Computed values

Formula; System; Theory; Remark; V_2 − V_1 (mean electrostatic potential at each layer's atoms, layers numbered from the bottom) [mV]; V_3 − V_2 (mean electrostatic potential at each layer's atoms, layers numbered from the bottom) [mV]; V_4 − V_3 (mean electrostatic potential at each layer's atoms, layers numbered from the bottom) [mV]; V_5 − V_4 (mean electrostatic potential at each layer's atoms, layers numbered from the bottom) [mV]
a 5-layer stack of WS2 in AbA BcB CaC AcA BaB stacking; sites lettered from the bottom, anions in capitals; rev-vdW-DF2; not checked against measurements; -52.3; -61.1; -0.1; 52.4
5-layer stack of WSe2 in AbA CaC AbA BaB AcA stacking; sites lettered from the bottom, anions in capitals; optB86b-vdW; not checked against measurements; 57.2; -48.6; -1.7; -57.7